Calculated properties

an isolated slab with 10 metal-atom layers built from bulk ferroelectric Pca21 ZrO2 in the (111) orientation (c-axis polarization, per 46 Å² cell: 1 extra F⁻ on the positive side, 1 F in place of O on the negative side) was studied in r2SCAN+rVV10 (remark: not checked against measurements), where its surface energy γ (mean of both faces, relative to the crystal and free HF and H2O at 0 K) equals 1.0 J/m2, its total energy referenced to the monoclinic (P21/c) bulk crystal and isolated HF and H2O at T = 0 K equals 177.1 meV per cation, its ΔE_bulk of the parent phase relative to the m-phase (P21/c) equals 34.8 meV per cation, its reaction energy per pair of surface charges added to the bare film, consuming HF and releasing H2O (negative = favorable) equals -4.264 eV, its E_vac(P+ face) − E_vac(P− face) equals 0.41 eV and its ionisation potential shift relative to the clean slab (measured from the bulk valence band maximum, averaged over the two faces) equals -0.14 eV.
a free-standing HfO2 slab (parent phase: non-polar orthorhombic Pbcn, orientation: (100), cation layers: 5) (4.9 x 5.7 x 5.2 Å reference cell for hkl, uncovered surfaces) was studied in one-shot HSE06 on r2SCAN+rVV10 orbitals and geometries (remark: not checked against measurements), where its surface energy γ (mean of both faces) equals 1.9 J/m2, its energy with respect to the bulk monoclinic (P21/c) phase equals 788.1 meV per cation and its ΔE_bulk of the parent phase relative to the m-phase (P21/c) equals 65.4 meV per cation.